| crystal | system | functional | remark | result |
|---|---|---|---|---|
| a-InGaZnO (In:Ga:Zn = 10:1:1) | O atom (of a hydroxyl; neighbours In at 2.13 Å (which has 6 O), In at 2.25 Å (6 O), In at 2.34 Å (6 O); H at 1.008 Å; 1.01 Å from the defect) at interstitial H (charge +1; as a hydroxyl; nearest metals Zn at 2.2 Å, In at 2.6 Å, In at 2.7 Å, In at 2.8 Å and In at 2.9 Å) | HSE06 on r²SCAN geometries | such values missed their lab check; a learned potential made the glass | ¹⁷O quadrupolar coupling constant C_Q -3.96 MHz; EFG asymmetry parameter η 0.70 |
| Si(110), with one H on each top Si atom | C atom (in C2H5O2; bonded to H, 2 O and C) of reacted acetic acid (turned into C2H5O2 (with H from the slab, on Si)), coverage 0.80 per nm² | HSE06 ΔSCF on r²SCAN+rVV10 geometries | other products may be lower | C 1s core-level binding energy (CLBE, from the surface's pre-adsorption vacuum level, aligned to one measured peak) 292.67 eV |
| the reaction Al(acac)Cl2* → Al(acac)Cl* + Cl* on Al/Ni-terminated NiAl(110) | acac: acetylacetonate | optB88-vdW//rev-vdW-DF2 | the same calculation in rev-vdW-DF2 missed its lab check | forward barrier Ea,fwd, referenced to the adsorbed reactant 0.01 eV; Ea,app (from the gas-phase reactant) -1.12 eV |
| shorted PbZr0.5Ti0.5O3 FeCAP (P4mm phase, (001) orientation) with NbO2-terminated SrNbO3(001) on both sides | 17 cation planes thick, ending in PbO, ordered alloy, cubic perovskite SrNbO3 strained to fit the film, abrupt single-domain model | RPBE on r²SCAN+rVV10 geometries | the same calculation in HSE06 missed its lab check; sensitive to spin; carriers spilled into the film in r2SCAN+rVV10, so barriers and fields reflect a pinned band edge, not the interface | Schottky barrier for electrons ΦBn (P away from the contact) 0.11 eV; φBn at the interface where P points from the film into the electrode -0.38 eV; hole SBH at the interface on the tail side of the polarization vector 2.39 eV; EF − EV at the interface that the polarisation points towards 2.87 eV |